Calculated properties

crystal; symmetry; method; remark; density of states within about 0.2 eV of the Fermi energy [states/eV per atom]
In3Ga2P5; P4/mmm; r2SCAN meta-GGA; doubtful; 0.321
CoNiW2P4; P-3m1; rMGGAC; doubtful: the run may have ended in a false, metastable or unconverged electronic or spin state; 0.319